Calculated properties

According to HSE06 ΔSCF on r2SCAN+rVV10 geometries, a surface Zn atom (bonded to 3 O, and to F of the adsorbate; 1.6 Å below the adsorbate-free surface's top heavy atom; one of 2 alike) beside reacted ClF3 (split into ClF2 (on In and O) and F (on Zn)) on bare amorphous InGaZnO4 (coverage 0.86 per nm²) (remark: its lab check passed, but had no case like this; one small patch, and a learned potential made the glass; its calibration, in a metal, may not carry over; other products may be lower) has a Zn 2p3/2 BE (vs. E_vac of the adsorbate-free surface, one-point calibration to experiment) of 1027.55 eV.

According to r2SCAN ΔSCF on r2SCAN+rVV10 geometries, a surface Zn atom (bonded to 3 O; 1.5 Å below the adsorbate-free surface's top heavy atom) beside reacted AlMe2Cl (split into C2H6Al (on O) and Cl (on Zn)) on hydroxylated wurtzite ZnO(0001) (5.6 bridging OH/nm²) (0.92 nm⁻² coverage) (remark: its lab check passed, but had no case like this; the slab has an unscreened polarization field; the slab's own field lowers the top's lines by roughly 0.2 eV against the substrate's; its calibration, in a metal, may not carry over; other products may be lower) has a Zn 2p3/2 BE (vs. E_vac of the adsorbate-free surface, one-point calibration to experiment) of 1024.84 eV.